Within rev-vdW-DF2, the reaction cyclo[C(CH2CH3)(Si)CHCHCHCH]* → (EtCp)* + Si* on Co/Si-terminated CoSi2(110) is found to have a C-Si separation at the saddle point for the dissociating bond of 2.60 Å, a magnitude of the imaginary vibrational wavenumber at the saddle point, slab kept rigid of 115 1/cm, a q_Bader(ads) at the TS of -0.33 e and a change in forward activation energy on including zero-point energy of -0.06 eV.